{"compound": "interstitial N at the coincidence interface of B20 CoSi(001) with two sheets of graphene", "system": "most stable site, one solute atom per 0.77 nm², matched at 4:15 surface cells, rotated by 15°, graphene strained by 0.8% and -3%", "method": "r²SCAN+rVV10", "remark": "an idealized interface, with no sites tried inside the graphene; r2SCAN probably overstates its magnetism; may not be fully relaxed; the host has moments that may be an artifact; the interface was relaxed in a higher electronic state", "shortest N–Si interatomic distance involving the solute [Å]": 1.71, "shortest N–Co interatomic distance involving the solute [Å]": 2.07, "net atomic charge of the N solute (Bader) [e]": -2.05, "magnetic moment of the N solute (Hirshfeld) [μ_B]": 0.01, "Voronoi atomic volume of segregated N [Å³]": 12.0}